Simulation summary

Compound	Space group	System	Method	Result
HfScHo<sub>2</sub>B<sub>8</sub>	#191	-	r²SCAN	ρ 8.15 g/cm3; energy relative to the most stable decomposition products 5 meV/atom; density of states at the Fermi level 0.25 per eV per atom
half-Heusler PtScSb	-	-	r2SCAN+rVV10	ρ 9.47 g/cm3; energy relative to the most stable decomposition products -250 meV/atom; cohesive energy per atom 5.67 eV per atom
TaBiLa<sub>2</sub>O<sub>7</sub>	#63	-	r2SCAN+rVV10	ρ 7.88 g/cm3; energy relative to the most stable decomposition products 63 meV/atom; cohesive energy per atom 6.64 eV per atom
Zr<sub>2</sub>Hf<sub>2</sub>N<sub>5</sub>H	#5	(0 0 1)-oriented surface	GGA-PBEsol	surface energy per unit area 1.77 J/m2
MnCuPO<sub>4</sub>	#63	-	r2SCAN+U	volume 10.8 Å3/atom
InAuHf	#216	-	LDA	ρ 12.82 g/cm3; energy relative to the most stable decomposition products -21 meV/atom
Pr5Pt2Bi	I4/mcm	-	r²SCAN	ρ 9.17 g/cm3; density of states at the Fermi level 0.85 per eV per atom
GaTaAs	#139	(0 0 1)-oriented surface	r²SCAN	surface energy per unit area 1.28 J/m2